DFT results

Formula	Space group	Theory	Remark	Energy of mixing ΔE_mix (reference states: Mg2NiO3 and Mg2CoO3, both in space group P-3m1) [meV per atom]
monoclinic Mg4CoNiO6	#12	LDA	doubtful: it includes the strain energy of another functional's geometry	10.04